Calculations on the (11-20) Nb2CuCS2 surface (space group P3m1, trigonal) (8.3-Å-thick slab) with LDA yield a D(E) averaged from about 0.2 eV below to about 0.2 eV above E_F of 0.410 states/eV per atom.
With SOGGA, we obtain for the (101) YV2Al4 surface (space group I4/mmm, tetragonal) (4.1-Å-thick slab) a D(E) averaged from about 0.2 eV below to about 0.2 eV above E_F of 1.323 states/eV per atom.
Calculations on the (110) TmHg surface (space group Pm-3m, cubic) (5.2-Å-thick slab) with optPBE-vdW yield a D(E) averaged from about 0.2 eV below to about 0.2 eV above E_F of 4.062 states/eV per atom, a spin polarisation in the vicinity of the Fermi level of -81.79 % and a highest spin moment of any atom of 1.196 μB.
Calculations on the (001) AgS2 surface (space group Pa-3, cubic) (6.1-Å-thick slab) with r²SCAN yield a D(E) averaged from about 0.2 eV below to about 0.2 eV above E_F of 0.775 states/eV per atom.
With HSEsol, we obtain for the (100) YNi2SiP surface (space group I4mm, tetragonal) (7.7-Å-thick slab) a D(E) averaged from about 0.2 eV below to about 0.2 eV above E_F of 0.354 states/eV per atom.
With GGA-PBEsol, we obtain for the (110) surface of Sc5ZrIn4 (space group P4/mmm) (9.3 Å film) a D(E) averaged from about 0.2 eV below to about 0.2 eV above E_F of 0.927 states/eV per atom.
With r²SCAN, we obtain for the (10-10) CaPd2NiGa4 surface (space group R-3m, rhombohedral) (4.8-Å-thick slab) a D(E) averaged from about 0.2 eV below to about 0.2 eV above E_F of 0.474 states/eV per atom.
Calculations on the (10-10) surface of La3ZnAl3Si2 (space group P-62m) (18.7 Å film) with mBEEF yield a D(E) averaged from about 0.2 eV below to about 0.2 eV above E_F of 0.327 states/eV per atom.
With r²SCAN, we obtain for a (010) film of In5Ge (about 8 Å thick) a D(E) averaged from about 0.2 eV below to about 0.2 eV above E_F of 0.463 states/eV per atom.
With GGA-PBEsol, we obtain for a (110) film of TaOsSb (≈13-Å-thick layer with the outermost Sb substituted by As, indices in the ordered crystal's lattice basis) a D(E) averaged from about 0.2 eV below to about 0.2 eV above E_F of 0.348 states/eV per atom.
With HSE, we obtain for the (001) FeCo4Ni7 surface (space group P-1, triclinic) (12.0-Å-thick slab) a D(E) averaged from about 0.2 eV below to about 0.2 eV above E_F of 0.185 states/eV per atom, a spin polarisation in the vicinity of the Fermi level of 1.53 % and a highest spin moment of any atom of 3.360 μB.
With LDA, we obtain for SrPtAl2 (space group R-3m, rhombohedral) a D(E) averaged from about 0.2 eV below to about 0.2 eV above E_F of 0.713 states/eV per atom and a mean magnitude of the group velocity on the Fermi surface of 4.132 10⁵ m/s.